Calculated properties

r²SCAN run on PdAl2 (P-62m) finished: formation energy = -0.6 eV/atom
OFR2 run on Nb3V3AlSn (R3) finished: formation energy = -0.1 eV/atom
r2SCAN+D3(BJ) run on CaMgY4O8 (Amm2) finished: formation energy = -3.5 eV/atom
GGA-PBEsol run on YLu5Ru4In2 (I4/mmm) finished: formation energy = -0.5 eV/atom